First-principles data

| Compound | Space group | Case | Method | Result |
|---|---|---|---|---|
| Au1 Ru1 Y1 | Imma | fixed YRuIr cell | r2SCAN meta-GGA | mean distance to the nearest neighbour 2.768 Å; mean distance from the Au site to its 6 nearest neighbours 2.684 Å |
| Hf1 Se8 Ti2 Zr1 | - | 2D sheet, uniaxially strained in-plane by +1%, normal to a shortest lattice vector, remaining dimensions unchanged | HSE06 hybrid DFT | mean distance to the nearest neighbour 2.587 Å; height between the outermost atoms 3.091 Å; shortest distance from Ti to its first shell of neighbours 2.571 Å; longest distance from Ti to its first shell of neighbours 2.575 Å |
| CaCdPH | P63mc | +2% biaxial strain in the (0001) plane, other dimensions held | HSE06 hybrid DFT | mean distance to the nearest neighbour 2.235 Å; shortest distance from P to its first shell of neighbours 2.615 Å; longest distance from P to its first shell of neighbours 2.615 Å |
| Ga1 In2 S1 | Cmcm | -3% equibiaxial strain in (010), other strain components zero | r2SCAN meta-GGA | mean distance to the nearest neighbour 2.738 Å; shortest distance from S to its first shell of neighbours 2.659 Å; longest distance from S to its first shell of neighbours 2.822 Å |
| Ag2 As2 Ba1 Ca1 | P-3m1 | uniaxial ε_[11-20] = +1.5%, ε$_{⊥}$ = 0 | HSE06 hybrid DFT | mean distance to the nearest neighbour 2.866 Å; shortest distance from As to its first shell of neighbours 2.646 Å; longest distance from As to its first shell of neighbours 2.662 Å |
| zinc selenate | I4$_{1}$/a | fixed ZnMoO$_{4}$ cell | r2SCAN meta-GGA | mean distance to the nearest neighbour 1.757 Å; mean distance from the Se site to its 4 nearest neighbours 1.678 Å |
| Bi1 H1 In1 Rb1 | P3m1 | fixed RbGaBiH cell | r2SCAN meta-GGA | mean distance to the nearest neighbour 2.295 Å; mean distance from the In site to its first shell of neighbours 1.809 Å |
| rock-salt niobium carbide | Fm-3m | shear strain of +1.12% between the [110] and [001] directions | r2SCAN meta-GGA | mean distance to the nearest neighbour 2.241 Å; shortest distance from C to its first shell of neighbours 2.241 Å; longest distance from C to its first shell of neighbours 2.241 Å |